Calculated properties

When Ag₄Ga₂Sr [P4₂/mnm, No. 136] is calculated with r2SCAN meta-GGA, the width of hyperbolic range is 0.00 eV and the mean interband ε2 from 800 to 2500 nm is 40.